DFT results

Hf4MoWSi4 in P4/m
functional: PBEsol
mean atomic volume: 16 A^3/atom

Zr2Ni4AlSb in C2/m, No. 12
functional: HSE06
mean atomic volume: 15 A^3/atom

LiCa4Sc3 in Cmmm, No. 65
functional: HSE06
mean atomic volume: 33 A^3/atom

NiO2 in P63mc
functional: PET-MAD-S 1.6+D3(BJ) (machine-learned potential)
mean atomic volume: 10 A^3/atom

ZrNiBi in Pmma, No. 51
functional: rev-vdW-DF2
mean atomic volume: 22 A^3/atom

MoNi2Si3 in R3m, No. 160
functional: MACE-MPA-0 (machine-learned potential)
mean atomic volume: 14 A^3/atom

Mg4La2PtLi in Pm, No. 6
functional: PBEsol
mean atomic volume: 24 A^3/atom

Nb2MoZn in P4/mmm, No. 123
functional: r²SCAN
mean atomic volume: 16 A^3/atom

CsI2Br in Pnma, No. 62
functional: HSE06
mean atomic volume: 48 A^3/atom

Cu2NiAu3Ag3In6 in R3, No. 146
functional: r²SCAN
mean atomic volume: 19 A^3/atom

WNi8 in I4/mmm, No. 139
functional: r²SCAN
mean atomic volume: 11 A^3/atom

NbMoC2 in P-62m, No. 189
functional: WC
mean atomic volume: 11 A^3/atom